| Formula | System | Functional | Remark | Energy relative to the bulk monoclinic (P21/c) phase and free HF and H2O at 0 K [meV per cation] |
|---|---|---|---|---|
| freestanding (011)-oriented Hf0.5Zr0.5O2 thin film 8 cation layers thick, cut from the ferroelectric orthorhombic Pca2_1 phase | polar c axis, alternating Hf/Zr planes, 3 × (O → 2 F) per 37 Å² surface cell on each side | one-shot HSE06 on r2SCAN+rVV10 orbitals and geometries | not checked against measurements; includes the effect of the field from its faces' net charge | -155.3 |